Computed values

shorted metal/ferroelectric/metal capacitor with a tetragonal PbTiO₃ (001) film (space group P4mm) between a SrO-ended SrRuO₃(001) bottom contact and an Au(001) top contact, 17 cation planes thick, ending in TiO2, cubic perovskite SrRuO3 and fcc Au strained to fit the film, abrupt single-domain model, polarized away from the top interface, reached by spontaneous reversal from the opposite polarity, at the interface that the polarization points toward / r2SCAN+rVV10 (remark: not checked against measurements; the top electrode is strained by up to 5.7%; the film reconstructed here) / Ti(film)–Sr(electrode) contacts per unit interface area 26.6 per nm² / minimum d(Ti–Sr) across the interface (film Ti, electrode Sr) 3.43 Å / average Ti–Sr contact length (Ti in the film, Sr in the electrode) 3.43 Å / Pb(film)–Sr(electrode) contacts per unit interface area 6.6 per nm² / minimum d(Pb–Sr) across the interface (film Pb, electrode Sr) 3.99 Å / average Pb–Sr contact length (Pb in the film, Sr in the electrode) 3.99 Å